Simulation summary

* antiparallel bilayer of SnS2 with its upper layer shifted 5/12 of the cell's long diagonal from AbC CbA stacking, sites lettered from the bottom, anions in capitals, AbC AcB is at 1/3: r2SCAN+rVV10 (remark: not checked against measurements) relative energy ΔE (reference: AbC AcB stacking) 9.37 meV per unit cell, interlayer separation measured between the facing planes of atoms 3.142 Å, Δφ (electrostatic potential in vacuum, above minus below) 3.7 mV
* antiparallel bilayer of HfSe2 with its upper layer shifted 1/6 of the cell's long diagonal from AbC CbA stacking, at -2% biaxial strain, sites lettered from the bottom, anions in capitals, AbC AcB is at 1/3: r2SCAN+rVV10 (remark: not checked against measurements) relative energy ΔE (reference: AbC AcB stacking) 40.44 meV per unit cell, interlayer separation measured between the facing planes of atoms 3.490 Å, Δφ (electrostatic potential in vacuum, above minus below) 15.2 mV
* an antiparallel bilayer of ZrSe2 midway between AbC AcB and AbC BaC stacking, at +4% biaxial strain, sites lettered from the bottom, anions in capitals: HSE06-D3(BJ) on r2SCAN+rVV10 geometries (remark: not checked against measurements; sensitive to the layer spacing, which this method didn't relax) relative energy ΔE (reference: AbC AcB stacking) 25.12 meV per unit cell
* an antiparallel bilayer of PtSe2 midway between AbC AcB and AbC BaC stacking, at -2% biaxial strain, sites lettered from the bottom, anions in capitals: rev-vdW-DF2 (remark: not checked against measurements; sensitive to the choice of valence shells) relative energy ΔE (reference: AbC AcB stacking) 26.65 meV per unit cell, interlayer separation measured between the facing planes of atoms 3.043 Å